Within HSE06, a pair made of the nitrogen self-interstitial and a zirconium dopant on an aluminum site in AlN (aluminum nitride) (charge -1, spin 1/2, about C1 symmetry, nucleus: Al with 5 N at 1.89 to 1.97 Å, 1.89 Å from the atom with the most spin) (remark: this charge is never the stable one) is found to have a quadrupole coupling eQVzz/h of ²⁷Al of 4.39 MHz, a field-gradient asymmetry η of 0.84, a net spin on the atom (in its Voronoi cell) of 0.001 electrons, a net s spin on the atom (in its PAW sphere) of -0.003 electrons, a net p spin on the atom (in its PAW sphere) of 0.001 electrons and a net d spin on the atom (in its PAW sphere) of 0.004 electrons.

A pair made of a zinc dopant on an aluminum site and a germanium dopant on an aluminum site in α-alumina (charge -1, spin 1/2, about C3 symmetry, nucleus: Al with 6 O at 1.85 to 2.00 Å, 3.56 Å from the atom with the most spin, mean of 3 alike) was studied in r2SCAN on HSE06 geometries (remark: this charge is never the stable one), where its quadrupole coupling eQVzz/h of ²⁷Al equals -3.80 MHz and its net spin on the atom (in its Voronoi cell) equals 0.002 electrons.